substrate-free SnO<sub>2</sub> film (tetragonal rutile, P42/mnm) with (110) orientation and 6 layers of cations, 2×1 surface cell, unpassivated surfaces, 2 Ga_Sn and 1 V_O per 43 Å² supercell, dopants in the first (outermost) cation layer | r2SCAN+rVV10 (remark: this method missed its lab check) | E(Ga at site) − E(Ga at mid-film), negative if favorable -0.592 eV per Ga
freestanding Hf<sub>0.5</sub>Zr<sub>0.5</sub>O<sub>2</sub> membrane with (101) faces and 6 cation layers, derived from the tetragonal P42/nmc polymorph, hkl for a, b, c = 3.6, 3.6, 5.2 Å, Hf and Zr on alternating planes, no adsorbates, 2 Ga_Hf and 1 V_O in each 45 Å² surface cell, dopants in cation layer 1 | r2SCAN+rVV10 (remark: this method missed its lab check; the doped film is only metastable; the doped film is only metastable with the dopants in the middle) | E(Ga at site) − E(Ga at mid-film), negative if favorable -0.662 eV per Ga
a free-standing (10-10) film of 6 cation layers cut from wurtzite (P63mc) AlN, 3×2 cell, bare, doped with 1 Ga for Al per 92 Å² cell, dopants in the outermost cation layer | LDA on r2SCAN+rVV10 geometries (remark: the same calculation in r2SCAN+rVV10 missed its lab check) | E(Ga at site) − E(Ga at mid-film), negative if favorable -0.329 eV per Ga
freestanding ZrO<sub>2</sub> membrane with (101) faces and 6 cation layers, derived from the tetragonal P42/nmc polymorph, hkl for a 3.6 × 3.6 × 5.2 Å cell, adsorbate-free, 2 Zr → Ga substitution + 1 O vacancy per 45 Å² cell, Ga in cation layer 1 from the surface | one-shot HSE06 on r2SCAN+rVV10 orbitals and geometries (remark: the same calculation in r2SCAN+rVV10 missed its lab check; the doped film is only metastable with the dopants in the middle) | E(Ga at site) − E(Ga at mid-film), negative if favorable -0.667 eV per Ga